Calculated properties

Crystal, Case, Functional, Remark, Result
amorphous phase of InGaZnO4 (3 K/ps quench), "Ga atom (bonded to 4 O at 1.82 to 1.88 Å) (the lower in coupling of 2 such), pristine, quenched model 8", HSE06 on r2SCAN geometries, such values missed their lab check; a learned potential made the glass, quadrupole coupling C_Q of ⁷¹Ga -16.1 MHz
amorphous In-Ga-Zn oxide (In:Ga:Zn = 1:1:4), "Ga atom (bonded to 4 O at 1.82 to 1.88 Å), defect-free, quenched sample 1", LAK on r2SCAN geometries, such values missed their lab check; a learned potential made the glass, quadrupole coupling C_Q of ⁷¹Ga 15.8 MHz
"In-Ga-Zn oxide (amorphous, 2:3:1 metal atomic ratio)", "Ga atom (bonded to 4 O; 2.61 Å from the defect) at interstitial H (charge +1; as a hydroxyl; nearest metals Ga at 2.4 Å, In at 2.4 Å, Zn at 2.5 Å, Ga at 2.6 Å and Ga at 2.9 Å)", LAK on r2SCAN geometries, "such values missed their lab check; a learned potential made the glass; the sign means little, as η is near 1", quadrupole coupling C_Q of ⁷¹Ga 14.3 MHz
"In-Ga-Zn oxide (amorphous, 4:2:3 metal atomic ratio)", "Ga atom (bonded to 4 O; 2.92 Å from the defect) at interstitial H (charge -1; as a hydroxyl; nearest metals Ga at 2.4 Å, Zn at 2.5 Å, Ga at 2.8 Å, Ga at 2.9 Å and In at 3.0 Å)", HSE06 on r2SCAN geometries, "such values missed their lab check; a learned potential made the glass; it may ionize in a larger cell; metals trap two of the electrons, and in HSE06 such forms are almost never as stable as charge +1; includes a lasting rearrangement of the glass; the sign means little, as η is near 1", quadrupole coupling C_Q of ⁷¹Ga 10.5 MHz
amorphous form of Ga2O3, "Ga atom (bonded to 5 O; 3.80 Å from the defect) at interstitial H (charge +1; as a hydroxyl; nearest metals Ga at 2.4 Å, Ga at 2.5 Å, Ga at 3.0 Å, Ga at 3.3 Å and Ga at 3.4 Å)", LAK on r2SCAN geometries, such values missed their lab check; a learned potential made the glass, quadrupole coupling C_Q of ⁷¹Ga -7.6 MHz
"In-Ga-Zn oxide (amorphous, 2:1:2 metal atomic ratio)", "Ga atom (bonded to 4 O; 3.31 Å from the defect) at interstitial H (charge -1; as a hydroxyl; nearest metals Zn at 2.6 Å, In at 2.7 Å, In at 2.7 Å, In at 2.8 Å and Zn at 3.0 Å)", HSE06 on r2SCAN geometries, "such values missed their lab check; a learned potential made the glass; metals trap two of the electrons, and in HSE06 such forms are almost never as stable as charge +1; includes a lasting rearrangement of the glass", quadrupole coupling C_Q of ⁷¹Ga -17.5 MHz
"In-Ga-Zn oxide (amorphous, 2:1:3 metal atomic ratio)", "Ga atom (bonded to 5 O; 3.15 Å from the defect) at an O vacancy holding two H (charge +2; as one H on metal and a hydroxyl; the missing O was bonded to 1 In and 3 Zn; nearest metals Zn at 1.7 Å, Zn at 2.2 Å, Zn at 2.2 Å, In at 2.5 Å and Zn at 3.0 Å)", HSE06 on r2SCAN geometries, such values missed their lab check; a learned potential made the glass, quadrupole coupling C_Q of ⁷¹Ga 7.8 MHz
amorphous In-Ga-Zn oxide (In:Ga:Zn = 1:2:1), "Ga atom (bonded to 4 O; 3.41 Å from the defect) at an O vacancy (charge 0; the missing O was bonded to 3 In; nearest metals In at 1.8 Å, In at 2.0 Å, In at 2.6 Å, Ga at 3.4 Å and Ga at 4.0 Å)", r²SCAN, such values missed their lab check; a learned potential made the glass; includes a lasting rearrangement of the glass, quadrupole coupling C_Q of ⁷¹Ga -13.1 MHz; field-gradient asymmetry η 0.54
amorphous In-Ga-O with In:Ga = 3:1, "Ga atom (with a share of the trapped electrons; neighbours O at 1.85, 1.93 and 1.94 Å; nearest metal In at 2.71 Å; 1.51 Å from the defect) at an O vacancy (charge 0; the missing O was bonded to 1 In and 2 Ga; nearest metals Ga at 1.5 Å, In at 1.9 Å, Ga at 2.4 Å, Ga at 2.7 Å and Ga at 3.5 Å)", HSE06 on r2SCAN geometries, such values missed their lab check; a learned potential made the glass, quadrupole coupling C_Q of ⁷¹Ga 19.1 MHz; field-gradient asymmetry η 0.40
amorphous In-Ga-Zn oxide (In:Ga:Zn = 2:2:1), "Ga atom (bonded to 4 O; 3.86 Å from the defect) at interstitial H (charge -1; as H on metal; nearest metals Ga at 1.8 Å, Zn at 1.9 Å, In at 2.0 Å, Ga at 3.3 Å and Zn at 3.7 Å)", HSE06 on r2SCAN geometries, such values missed their lab check; a learned potential made the glass; usually not the lowest form at this charge, quadrupole coupling C_Q of ⁷¹Ga 18.7 MHz
"In-Ga-Zn oxide (amorphous, 1:3:2 metal atomic ratio)", "Ga atom (bonded to 4 O; 2.38 Å from the defect) at interstitial H (charge -1; as a hydroxyl; nearest metals Ga at 2.4 Å, Ga at 2.4 Å, In at 2.6 Å, In at 2.6 Å and Ga at 3.0 Å)", HSE06 on r2SCAN geometries, "such values missed their lab check; a learned potential made the glass; it may ionize in a larger cell; metals trap two of the electrons, and in HSE06 such forms are almost never as stable as charge +1", quadrupole coupling C_Q of ⁷¹Ga -16.3 MHz
amorphous In-Ga oxide (In:Ga = 1:5), "Ga atom (bonded to 5 O; 3.85 Å from the defect) at an O vacancy holding one H (charge -1; as H on metal; the missing O was bonded to 1 In and 3 Ga; nearest metals Ga at 1.5 Å, Ga at 2.1 Å, Ga at 2.1 Å, In at 2.3 Å and In at 3.5 Å)", r²SCAN, "such values missed their lab check; a learned potential made the glass; metals trap two of the electrons, and in HSE06 such forms are almost never as stable as charge +1; the sign means little, as η is near 1", quadrupole coupling C_Q of ⁷¹Ga -12.7 MHz; field-gradient asymmetry η 0.99